First-principles data

With r2SCAN+rVV10, we obtain for the (0001) surface of β-Si3N4 bearing 6.0 OH and 6.0 NH per nm², after 4.0 OH per nm² were replaced by Cl (A = 1.50 nm² per surface cell) (remark: the starting surface has a lower form) a mean net atomic charge (Bader) before modification, surface Si that gains 1 added Cl neighbours of 3.25 e, a mean Bader charge of surface Si bonded to 1 added Cl, after modification of 3.18 e, a mean Si–N back-bond length before modification, for back bonds that stay intact, surface Si bonded to 1 of the added Cl of 1.724 Å and a mean bond distance from surface Si carrying 1 added Cl to its back-bonded N neighbors, intact bonds, after modification of 1.711 Å.

Calculations on initially bare CoSi2(111), ending in a Si-Co-Si trilayer, after adsorbing 24.6 H per nm² (1.10 nm² cell) with r2SCAN+rVV10 (remark: a rebuilt layer, which a real surface needn't reach) yield a mean Bader charge before the modification, lifted surface Si bonded to 3 H of the added atoms of 0.41 e, a post-modification mean Bader charge, lifted surface Si bonded to 3 added H of 2.32 e, an average length of the intact Si–Co back bonds before surface modification (lifted surface Si bonded to 3 added H) of 2.260 Å and a mean intact Si–Co back-bond length after modification for a raised surface Si atom bound to 3 added H of 2.380 Å.

Calculations on aminated monoclinic HfO2(001), with 3.8 bridging NH2 and 3.8 bridging OH per nm², after adsorbing 5.7 HF per nm² (1.05 nm² cell) with r2SCAN+rVV10 (remark: a rebuilt layer, which a real surface needn't reach; the starting surface has a lower form) yield a mean net atomic charge (Bader) before modification, surface N that gains 1 added H neighbours of -1.33 e, a mean Bader charge of surface N bonded to 1 added H, after modification of -1.15 e, a mean N–Hf back-bond length before modification, for back bonds that stay intact, surface N bonded to 1 of the added H of 2.200 Å and a mean bond distance from surface N carrying 1 added H to its back-bonded Hf neighbors, intact bonds, after modification of 2.374 Å.

With r2SCAN+rVV10, we obtain for bixbyite-type In2O3(111) with 3.4 HCl per nm² adsorbed on the clean surface (A = 1.78 nm² per surface cell) a mean net atomic charge (Bader) before modification, surface In that gains 1 added Cl neighbours of 1.90 e, a mean Bader charge of surface In bonded to 1 added Cl, after modification of 1.93 e, a mean In–O back-bond length before modification, for back bonds that stay intact, surface In bonded to 1 of the added Cl of 2.152 Å and a mean bond distance from surface In carrying 1 added Cl to its back-bonded O neighbors, intact bonds, after modification of 2.188 Å.

With r2SCAN+rVV10, we obtain for the hydroxylated MgO(111) surface (13.1 bridging OH per nm²) after adsorption of 8.7 HF per nm² (A = 0.92 nm² per surface cell) (remark: a rebuilt layer, which a real surface needn't reach) a mean Bader charge before the modification, lifted surface O bonded to 1 H of the added atoms of -1.43 e and a post-modification mean Bader charge, lifted surface O bonded to 1 added H of -1.23 e.

With r2SCAN+rVV10, we obtain for the (0001) surface of GaN, three quarters of its topmost gallium atoms capped by OH and the remainder by H2O, following adsorption of 5.7 HF per square nanometer (A = 1.05 nm² per surface cell) (remark: a rebuilt layer, which a real surface needn't reach; the polar slab has an unscreened field; the starting surface has a lower form) a mean Bader charge before the modification, lifted surface Ga bonded to 3 F of the added atoms of 1.74 e and a post-modification mean Bader charge, lifted surface Ga bonded to 3 added F of 2.13 e.

With r2SCAN+rVV10, we obtain for initially bare Ge(100), with buckled dimers (p(2×2)), after adsorbing 3.1 O per nm² (1.28 nm² cell) (remark: a rebuilt layer, which a real surface needn't reach) a mean net atomic charge (Bader) before modification, surface Ge that gains 1 added O neighbours of 0.02 e, a mean Bader charge of surface Ge bonded to 1 added O, after modification of 0.64 e, a ⟨d(Ge–Ge)⟩ of the intact back bonds before modification for surface Ge bonded to 1 of the added O atoms of 2.492 Å and a ⟨d(Ge–Ge)⟩ of the intact back bonds after modification for surface Ge bonded to 1 of the added O atoms of 2.502 Å.

Calculations on initially bare cubic TaN(100), after replacing 7.8 N per nm² by O (A = 0.77 nm² per surface cell) with r2SCAN+rVV10 (remark: a rebuilt layer, which a real surface needn't reach; the starting surface has a lower form) yield a mean net atomic charge (Bader) before modification, surface Ta that gains 1 added O neighbours of 1.90 e, a mean Bader charge of surface Ta bonded to 1 added O, after modification of 2.08 e, a mean Ta–N back-bond length before modification, for back bonds that stay intact, surface Ta bonded to 1 of the added O of 2.221 Å and a mean bond distance from surface Ta carrying 1 added O to its back-bonded N neighbors, intact bonds, after modification of 2.148 Å.

Calculations on an initially pristine α-quartz SiO2(0001) siloxane surface in which 7.0 oxygen atoms per nm² have each been exchanged for 2 F (A = 1.44 nm² per surface cell) with r2SCAN+rVV10 (remark: a rebuilt layer, which a real surface needn't reach) yield a mean net atomic charge (Bader) before modification, surface Si that gains 2 added F neighbours of 3.35 e, a mean Bader charge of surface Si bonded to 2 added F, after modification of 3.38 e, a mean Si–O back-bond length before modification, for back bonds that stay intact, surface Si bonded to 2 of the added F of 1.600 Å and a mean bond distance from surface Si carrying 2 added F to its back-bonded O neighbors, intact bonds, after modification of 1.601 Å.

With r2SCAN+rVV10, we obtain for initially clean Cu(111) after adsorption of 9.1 S atoms per nm² (A = 0.66 nm² per surface cell) (remark: a rebuilt layer, which a real surface needn't reach) a mean net atomic charge (Bader) before modification, surface Cu that gains 1 added S neighbours of 0.01 e, a mean Bader charge of surface Cu bonded to 1 added S, after modification of 0.12 e, a ⟨d(Cu–Cu)⟩ of the intact back bonds before modification for surface Cu bonded to 1 of the added S atoms of 2.513 Å and a ⟨d(Cu–Cu)⟩ of the intact back bonds after modification for surface Cu bonded to 1 of the added S atoms of 2.530 Å.

Calculations on AlN(10-10), with one OH on each top Al and one H on each top N, after adsorbing 4.3 HF per nm² (A = 0.93 nm² per surface cell) with r2SCAN+rVV10 (remark: a rebuilt layer, which a real surface needn't reach; the starting surface has a lower form) yield a mean net atomic charge (Bader) before modification, surface Al that gains 1 added F neighbours of 2.52 e, a mean Bader charge of surface Al bonded to 1 added F, after modification of 2.54 e, a mean Al–N back-bond length before modification, for back bonds that stay intact, surface Al bonded to 1 of the added F of 1.892 Å and a mean bond distance from surface Al carrying 1 added F to its back-bonded N neighbors, intact bonds, after modification of 1.908 Å.

With r2SCAN+rVV10, we obtain for F-adsorbed diamond(100) (θ = 23.7 F/nm², clean starting surface: 2×1, symmetric dimers) (A = 1.01 nm² per surface cell) (remark: a rebuilt layer, which a real surface needn't reach; r2SCAN+rVV10's magnetism here may be an artefact) a mean net atomic charge (Bader) before modification, surface C that gains 1 added F neighbours of -0.01 e, a mean Bader charge of surface C bonded to 1 added F, after modification of 0.65 e, a ⟨d(C–C)⟩ of the intact back bonds before modification for surface C bonded to 1 of the added F atoms of 1.503 Å and a ⟨d(C–C)⟩ of the intact back bonds after modification for surface C bonded to 1 of the added F atoms of 1.561 Å.

With r2SCAN+rVV10, we obtain for initially bare NiSi(010), in the setting Pnma, whose b is the shortest axis, after adsorbing 14.2 Br per nm² (1.13 nm² cell) (remark: a rebuilt layer, which a real surface needn't reach; the starting surface has a lower form) a mean Bader charge before the modification, lifted surface Si bonded to 2 Br of the added atoms of 0.29 e and a post-modification mean Bader charge, lifted surface Si bonded to 2 added Br of 1.17 e.

With r2SCAN+rVV10, we obtain for an otherwise bare amorphous InGaZnO4 slab carrying 0.9 adsorbed HF per nm² (A = 1.16 nm² per surface cell) (remark: one patch of a glass that a learned potential made) a mean net atomic charge (Bader) before modification, surface Zn that gains 1 added F neighbours of 1.28 e, a mean Bader charge of surface Zn bonded to 1 added F, after modification of 1.34 e, a mean Zn–O back-bond length before modification, for back bonds that stay intact, surface Zn bonded to 1 of the added F of 1.905 Å and a mean bond distance from surface Zn carrying 1 added F to its back-bonded O neighbors, intact bonds, after modification of 1.962 Å.

Calculations on monolayer MoS2 with 1.4 S per nm² replaced by Cl (A = 1.40 nm² per surface cell) with r2SCAN+rVV10 yield a mean net atomic charge (Bader) before modification, surface Mo that gains 1 added Cl neighbours of 1.33 e, a mean Bader charge of surface Mo bonded to 1 added Cl, after modification of 1.30 e, a mean Mo–S back-bond length before modification, for back bonds that stay intact, surface Mo bonded to 1 of the added Cl of 2.403 Å and a mean bond distance from surface Mo carrying 1 added Cl to its back-bonded S neighbors, intact bonds, after modification of 2.402 Å.

Calculations on initially bare Si0.5Ge0.5(100), with buckled dimers (p(2×2)), after adsorbing 13.1 Br per nm² (A = 1.23 nm² per surface cell) with r2SCAN+rVV10 (remark: a rebuilt layer, which a real surface needn't reach; one random arrangement of the alloy) yield a mean net atomic charge (Bader) before modification, surface Ge that gains 1 added Br neighbours of -0.03 e, a mean Bader charge of surface Ge bonded to 1 added Br, after modification of 0.38 e, a ⟨d(Ge–Ge)⟩ of the intact back bonds before modification for surface Ge bonded to 1 of the added Br atoms of 2.512 Å and a ⟨d(Ge–Ge)⟩ of the intact back bonds after modification for surface Ge bonded to 1 of the added Br atoms of 2.487 Å.

Calculations on 4H-SiC(0001), with one H on each top Si atom, after adsorbing 12.2 H per nm² (A = 0.98 nm² per surface cell) with r2SCAN+rVV10 (remark: a rebuilt layer, which a real surface needn't reach; on the hexagonally stacked one of this polytype's two terraces) yield a mean Bader charge before the modification, lifted surface Si bonded to 1 H of the added atoms of 2.87 e, a post-modification mean Bader charge, lifted surface Si bonded to 1 added H of 2.27 e, an average length of the intact Si–C back bonds before surface modification (lifted surface Si bonded to 1 added H) of 1.879 Å and a mean intact Si–C back-bond length after modification for a raised surface Si atom bound to 1 added H of 1.880 Å.

Calculations on N/RuAl(110) with 12.0 N atoms nm⁻² adsorbed on the originally clean surface (A = 1.00 nm² per surface cell) with r2SCAN+rVV10 (remark: a rebuilt layer, which a real surface needn't reach; r2SCAN+rVV10's magnetism here may be an artefact) yield a mean Bader charge before the modification, lifted surface Al bonded to 3 N of the added atoms of 1.72 e, a post-modification mean Bader charge, lifted surface Al bonded to 3 added N of 2.45 e, an average length of the intact Al–Ru back bonds before surface modification (lifted surface Al bonded to 3 added N) of 2.577 Å and a mean intact Al–Ru back-bond length after modification for a raised surface Al atom bound to 3 added N of 2.731 Å.

With r2SCAN+rVV10, we obtain for the fluorinated (0001) surface of wurtzite ZnO (initial bridging F coverage 5.6 nm⁻²) at an adsorbed HF coverage of 3.7 nm⁻² (A = 1.08 nm² per surface cell) (remark: a rebuilt layer, which a real surface needn't reach; the polar slab has an unscreened field) a mean net atomic charge (Bader) before modification, surface Zn that gains 1 added F neighbours of 1.31 e, a mean Bader charge of surface Zn bonded to 1 added F, after modification of 1.36 e, an average intact back-bond distance to F and O prior to modification, for surface Zn subsequently coordinated by 1 added F of 2.001 Å and a mean bond length of the unbroken Zn–F and Zn–O backbonds after surface modification (surface Zn bound to 1 of the added F atoms) of 2.005 Å.

With r2SCAN+rVV10, we obtain for a rearranged form of hydroxylated hexagonal La2O3(0001), with OH, after replacing 2.5 OH per nm² by F (1.20 nm² cell) a mean net atomic charge (Bader) before modification, surface La that gains 1 added F neighbours of 2.15 e, a mean Bader charge of surface La bonded to 1 added F, after modification of 2.17 e, a mean La–O back-bond length before modification, for back bonds that stay intact, surface La bonded to 1 of the added F of 2.547 Å and a mean bond distance from surface La carrying 1 added F to its back-bonded O neighbors, intact bonds, after modification of 2.528 Å.

With r2SCAN+rVV10, we obtain for initially bare Mo(100), after adsorbing 7.6 Cl per nm² (0.79 nm² cell) (remark: r2SCAN+rVV10's magnetism here may be an artefact) a mean net atomic charge (Bader) before modification, surface Mo that gains 1 added Cl neighbours of -0.10 e, a mean Bader charge of surface Mo bonded to 1 added Cl, after modification of 0.29 e, a ⟨d(Mo–Mo)⟩ of the intact back bonds before modification for surface Mo bonded to 1 of the added Cl atoms of 2.713 Å and a ⟨d(Mo–Mo)⟩ of the intact back bonds after modification for surface Mo bonded to 1 of the added Cl atoms of 2.842 Å.

With r2SCAN+rVV10, we obtain for HBr-treated TiO2 anatase (101) (bare before treatment, 7.8 HBr/nm² adsorbed) (A = 1.16 nm² per surface cell) (remark: a rebuilt layer, which a real surface needn't reach) a mean net atomic charge (Bader) before modification, surface O that gains 1 added H neighbours of -1.04 e, a mean Bader charge of surface O bonded to 1 added H, after modification of -1.24 e, a mean O–Ti back-bond length before modification, for back bonds that stay intact, surface O bonded to 1 of the added H of 1.829 Å and a mean bond distance from surface O carrying 1 added H to its back-bonded Ti neighbors, intact bonds, after modification of 1.965 Å.

With r2SCAN+rVV10, we obtain for TiN(100) from a bare start, with 1.4 N per nm² substituted, each by 3 Cl (A = 0.71 nm² per surface cell) a mean net atomic charge (Bader) before modification, surface Ti that gains 1 added Cl neighbours of 1.84 e, a mean Bader charge of surface Ti bonded to 1 added Cl, after modification of 1.83 e, a mean Ti–N back-bond length before modification, for back bonds that stay intact, surface Ti bonded to 1 of the added Cl of 2.088 Å and a mean bond distance from surface Ti carrying 1 added Cl to its back-bonded N neighbors, intact bonds, after modification of 2.090 Å.

Calculations on initially bare α-Al2O3(0001), after replacing 0.7 O per nm² by 2 F each (1.37 nm² cell) with r2SCAN+rVV10 yield a mean net atomic charge (Bader) before modification, surface Al that gains 1 added F neighbours of 2.60 e, a mean Bader charge of surface Al bonded to 1 added F, after modification of 2.60 e, a mean Al–O back-bond length before modification, for back bonds that stay intact, surface Al bonded to 1 of the added F of 1.902 Å and a mean bond distance from surface Al carrying 1 added F to its back-bonded O neighbors, intact bonds, after modification of 1.866 Å.